Calculated properties

[BEEF-vdW on rev-vdW-DF2 geometries] bare (001)-oriented monoclinic WO3 surface, ordered monolayer of the thiol C10H5F17S (R-SH → RS* + H*, R = 1H,1H,2H,2H-perfluorodecyl, H* on a surface anion), molecular coverage 1.84 nm⁻², 1 per periodic cell (remark: this kind of calculation missed its lab check; such changes were mostly too negative; protons moved, so the layer isn't quite the equation's product): change in work function on coating (the step in the vacuum level, with no band bending) = -0.49 eV